4H-SiC, silicon-site iridium, 4H polytype, charge -1, spin 1, on the hexagonal site of Si, about Cs symmetry, nucleus: Si with 4 C at 1.84 to 1.89 Å, 3.12 Å from the atom with the most spin by PBEsol on HSE06 geometries (remark: the ground state is unsure; the isotropic part lacks core polarization) => ²⁹Si Fermi contact term -12.3 MHz, ²⁹Si anisotropic hyperfine parameter b (with A∥ = a + 2b) -0.83 MHz